GaAs0.5Sb0.5–Al0.875Ga0.125As0.25Sb0.75 heterointerface (substrate: AlAs0.4375Sb0.5625(001)); HSE06 with spin–orbit coupling; CBO (second layer − the first layer) 0.538 eV; VBO (first layer − the second layer) 0.205 eV; calculated bandgap of the first layer 0.622 eV; calculated bandgap of the second layer 1.37 eV
Zn0.4375Mg0.5625Se–ZnS0.125Se0.875 heterointerface (substrate: ZnSe(001)); HSE06 with spin–orbit coupling; CBO (second layer − the first layer) -0.181 eV; VBO (first layer − the second layer) -0.377 eV; calculated bandgap of the first layer 2.92 eV; calculated bandgap of the second layer 2.37 eV
LaScO3–PbZr0.75Sn0.25O3 heterointerface (substrate: PrScO3(001)); a dielectric-dependent hybrid with spin–orbit coupling (remark: this method failed a lab check: barrier for electrons); CBO (second layer − the first layer) -2.60 eV
GaAs/In0.4375Ga0.5625As0.4375P0.5625 on GaAs(001); HSE06 with spin–orbit coupling; CBO (second layer − the first layer) -0.0405 eV; VBO (first layer − the second layer) 0.176 eV; calculated bandgap of the first layer 1.30 eV; calculated bandgap of the second layer 1.44 eV
In0.3125Ga0.6875Sb–In0.125Al0.875Sb heterointerface (substrate: In0.25Al0.75Sb(001)); HSE06 with spin–orbit coupling; CBO (second layer − the first layer) 0.772 eV; VBO (first layer − the second layer) 0.380 eV; calculated bandgap of the first layer 0.255 eV; calculated bandgap of the second layer 1.41 eV
AlAs0.375P0.625–GaAs0.375P0.625 heterointerface (substrate: AlP(001)); HSE06 with spin–orbit coupling; CBO (second layer − the first layer) 0.581 eV; VBO (first layer − the second layer) -0.585 eV; calculated bandgap of the first layer 1.95 eV; calculated bandgap of the second layer 1.95 eV
In0.25Al0.75P/Al0.3125Ga0.6875As0.8125Sb0.1875 on GaAs(001); HSE06 with spin–orbit coupling; CBO (second layer − the first layer) 0.395 eV; VBO (first layer − the second layer) -1.00 eV; calculated bandgap of the first layer 2.05 eV; calculated bandgap of the second layer 1.44 eV
β-Al0.5Ga1.5O3–β-Al0.25In0.25Ga1.5O3 heterointerface (substrate: β-Ga2O3(010)); a dielectric-dependent hybrid with spin–orbit coupling; CBO (second layer − the first layer) -0.469 eV; calculated bandgap of the first layer 5.44 eV; calculated bandgap of the second layer 5.02 eV
GaP–GaAs heterointerface (substrate: GaAs0.0625P0.9375(001)); HSE06 with spin–orbit coupling; CBO (second layer − the first layer) 0.00161 eV; VBO (first layer − the second layer) -0.705 eV; calculated bandgap of the first layer 2.18 eV; calculated bandgap of the second layer 1.48 eV
SrZrO3–La0.5Y0.5ScO3 heterointerface (substrate: LaScO3(001)); a dielectric-dependent hybrid with spin–orbit coupling (remark: this method failed a lab check: barrier for electrons); CBO (second layer − the first layer) 0.892 eV
Hg0.0625Mg0.9375S–Ge heterointerface (substrate: Ge(110)); HSE06 with spin–orbit coupling (remark: this method failed a lab check: barrier for electrons); CBO (second layer − the first layer) -0.162 eV
InAs–In0.8125Al0.125Ga0.0625As heterointerface (substrate: GaSb(001)); HSE06 with spin–orbit coupling; CBO (second layer − the first layer) 0.160 eV; VBO (first layer − the second layer) 0.00790 eV; calculated bandgap of the first layer 0.263 eV; calculated bandgap of the second layer 0.430 eV
In0.0625Ga0.9375As–AlAs0.25P0.75 heterointerface (substrate: GaAs(001)); HSE06 with spin–orbit coupling; CBO (second layer − the first layer) -0.156 eV; VBO (first layer − the second layer) 0.835 eV; calculated bandgap of the first layer 1.19 eV; calculated bandgap of the second layer 1.87 eV
β-In0.25Ga1.75O3–β-Al0.5In0.5GaO3 heterointerface (substrate: β-In0.25Ga1.75O3(001)); a dielectric-dependent hybrid with spin–orbit coupling; CBO (second layer − the first layer) 0.160 eV; calculated bandgap of the first layer 4.74 eV; calculated bandgap of the second layer 4.72 eV
GaSb–InP heterointerface (substrate: InAs0.125P0.875(001)); HSE06 with spin–orbit coupling; CBO (second layer − the first layer) -0.547 eV; VBO (first layer − the second layer) 1.22 eV; calculated bandgap of the first layer 0.668 eV; calculated bandgap of the second layer 1.34 eV
Al0.125Ga0.875As0.8125Sb0.1875–In0.4375Al0.5625As heterointerface (substrate: GaAs(001)); HSE06 with spin–orbit coupling; CBO (second layer − the first layer) 0.0586 eV; VBO (first layer − the second layer) 0.409 eV; calculated bandgap of the first layer 1.20 eV; calculated bandgap of the second layer 1.67 eV
In0.125Al0.875N/GaN on ZnO(0001); HSE06 with spin–orbit coupling; CBO (second layer − the first layer) -0.699 eV; calculated bandgap of the first layer 4.15 eV; calculated bandgap of the second layer 3.04 eV
Si0.78125Ge0.21875–Si0.9375Sn0.0625 heterointerface (substrate: Si0.5625Ge0.4375(001)); HSE06 with spin–orbit coupling; CBO (second layer − the first layer) -0.0417 eV; VBO (first layer − the second layer) 0.0257 eV; calculated bandgap of the first layer 0.911 eV; calculated bandgap of the second layer 0.895 eV
Ge–Si0.3125Ge0.6875 heterointerface (substrate: Si0.3125Ge0.6875(110)); HSE06 with spin–orbit coupling; CBO (second layer − the first layer) 7.84e-05 eV; VBO (first layer − the second layer) 0.328 eV; calculated bandgap of the first layer 0.624 eV; calculated bandgap of the second layer 0.952 eV
Mg0.125Zn0.875O–ZnO heterointerface (substrate: Mg0.125Zn0.875O(0001)); HSE06 with spin–orbit coupling; CBO (second layer − the first layer) -0.179 eV; calculated bandgap of the first layer 2.74 eV; calculated bandgap of the second layer 2.47 eV
InAs–Al0.5Ga0.5Sb heterointerface (substrate: GaSb(001)); HSE06 with spin–orbit coupling; CBO (second layer − the first layer) 1.29 eV; VBO (first layer − the second layer) -0.373 eV; calculated bandgap of the first layer 0.263 eV; calculated bandgap of the second layer 1.18 eV
In0.8125Ga0.1875As–In0.6875Ga0.3125As0.75Sb0.25 heterointerface (substrate: In0.625Al0.375As(001)); HSE06 with spin–orbit coupling; CBO (second layer − the first layer) 0.105 eV; VBO (first layer − the second layer) -0.308 eV; calculated bandgap of the first layer 0.412 eV; calculated bandgap of the second layer 0.209 eV
Si–Si0.6875Ge0.1875Sn0.125 heterointerface (substrate: Si(001)); HSE06 with spin–orbit coupling; CBO (second layer − the first layer) 0.0296 eV; VBO (first layer − the second layer) -0.643 eV; calculated bandgap of the first layer 1.12 eV; calculated bandgap of the second layer 0.510 eV
GaAs0.3125P0.6875–GaAs0.125P0.875 heterointerface (substrate: GaAs0.125P0.875(001)); HSE06 with spin–orbit coupling; CBO (second layer − the first layer) 0.00145 eV; VBO (first layer − the second layer) 0.152 eV; calculated bandgap of the first layer 2.00 eV; calculated bandgap of the second layer 2.15 eV